First-principles data

Sr2MgH6, (10-10) film, roughly 9 angstroms thick, using the ordered phase's crystallographic axes, outermost hydrogen atoms replaced by iodine / DFT (PBEsol) / electron affinity 3.20 eV
ordered PtS0.5Se0.5Te (P3m1) / PET-OMat-S (machine-learned potential) / shear modulus (Hill average) 32.12 GPa / Young's modulus (Hill average) 79.00 GPa / elastic constant C11 146.7 GPa / elastic constant C12 47.01 GPa / elastic constant C13 26.68 GPa / elastic constant C33 40.28 GPa